DFT results

crystal & case & theory & remark & segregation energy from the ninth atomic layer to the third atomic layer (under a dimer row) (negative if favourable) [eV] \\
\hline
H-covered Ge(001)-2×1 & neutral Te atom on Ge's site, 1.28 nm² cell & HSE06-D3(BJ)//r2SCAN+rVV10 & r2SCAN+rVV10 missed its lab check; includes a rearrangement of the surface; its electronic state is in doubt & -1.08 \\